Crystal; Space group; Method; Elastic shear modulus [GPa]; Modulus of elasticity in tension [GPa]; Poisson's ratio; D_calc [g/cm^3]; Bulk modulus B [GPa]; AU
Ba9Sr4Ca2; P-3m1; r2SCAN meta-GGA; 5.6; 14.2; 0.27; 3.03; 10.2; 3.0
Sc2PdAu; P4/mmm; r2SCAN meta-GGA; 37.8; 103; 0.36; 8.76; 119; 0.19
tetragonal ScNiIrSi₃; #139; r2SCAN meta-GGA; 95.7; 241; 0.26; 7.02; 168; 0.06
Sc2TiAlO; P4/mmm; r2SCAN meta-GGA; 73.0; 181; 0.24; 3.78; 115; 0.06
tetragonal Zr₂Pd₂AlBi; #122; r2SCAN meta-GGA; 55.6; 144; 0.30; 8.23; 120; 0.09
tetragonal CdBeTe₂; #115; r2SCAN+rVV10; 22.5; 58.8; 0.31; 5.57; 50.3; 0.48
tetragonal Ti₅Zn₄Al; #123; r2SCAN meta-GGA; 70.9; 177; 0.25; 5.65; 117; 1.1
tetragonal LaCuAl₆; #123; r2SCAN meta-GGA; 47.7; 120; 0.26; 3.94; 80.9; 0.32
tetragonal SrCu₉Sn₄; #140; r2SCAN meta-GGA; 53.9; 138; 0.28; 8.18; 103; 0.20
tetragonal Sc₂NiRu; #123; r2SCAN meta-GGA; 64.7; 167; 0.29; 6.50; 133; 0.26
cubic HoPd₃S₄; #223; r2SCAN meta-GGA; 27.9; 77.5; 0.39; 6.89; 118; 0.65
BaZr4Te8; R-3m; r2SCAN+rVV10; 18.0; 44.5; 0.24; 5.43; 26.0; 1.6
tetragonal ScMoRh₆; #123; r2SCAN meta-GGA; 143; 360; 0.26; 11; 245; 0.40
Y6RuRh5; Cmmm; r2SCAN meta-GGA; 43.5; 116; 0.34; 8.01; 118; 0.08
tetragonal LaIrIn₂Te; #123; r2SCAN+rVV10; 35.2; 91.3; 0.30; 7.97; 74.6; 2.1
LaTa6Sn6; P6/mmm; r2SCAN meta-GGA; 89.9; 222; 0.23; 11.5; 138; 0.04
TlCu2O2(SeO4)2; C2/m; r2SCAN meta-GGA; 15.4; 38.1; 0.23; 4.81; 21.6; 1.1
monoclinic C₄H₇LiO₂; #14; r2SCAN+rVV10; 6.7; 17.2; 0.29; 1.28; 12.6; 1.6
full-Heusler Co₂MnSb; -; r2SCAN meta-GGA; 89.5; 231; 0.29; 9.18; 182; 0.48
monoclinic RhPdGa₂; #12; r2SCAN meta-GGA; 48.9; 134; 0.37; 10.3; 176; 1.4
tetragonal Sc₄Co₃Zn; #123; r2SCAN meta-GGA; 60.3; 149; 0.23; 5.36; 92.0; 0.02
cubic LaAg₄Zn; #216; r2SCAN meta-GGA; 24.0; 65.6; 0.37; 8.61; 82.4; 0.28
Cu2RhSn; P4/mmm; r2SCAN meta-GGA; 58.2; 156; 0.34; 10.2; 163; 0.53
tetragonal YScRuIn; #99; r2SCAN meta-GGA; 45.1; 116; 0.29; 6.84; 89.1; 0.68
Y6SnP3S2; C2/m; r2SCAN meta-GGA; 52.8; 131; 0.24; 4.75; 82.6; 0.74
tetragonal CaCoN; #123; r2SCAN meta-GGA; 61.0; 153; 0.25; 4.16; 93.7; 2.8
tetragonal Cu₈Al; #139; r2SCAN meta-GGA; 55.8; 150; 0.34; 8.43; 158; 2.3
trigonal SrLa₂Te₃; #164; r2SCAN+rVV10; 25.0; 64.4; 0.29; 5.96; 50.2; 3.1
monoclinic Ba₂La₂Co₄O₁₁; #10; r2SCAN+U; 73.2; 187; 0.28; 6.61; 139; 0.13
hexagonal ZrTa₂; #194; r2SCAN meta-GGA; 28.9; 81.7; 0.41; 12.5; 158; 0.32
hexagonal MnIrSi; #189; r2SCAN meta-GGA; 95.6; 248; 0.29; 10.9; 198; 0.11
rhombohedral Sc₄MgRhCu₂; #166; r2SCAN meta-GGA; 32.4; 86.5; 0.33; 4.94; 86.9; 0.35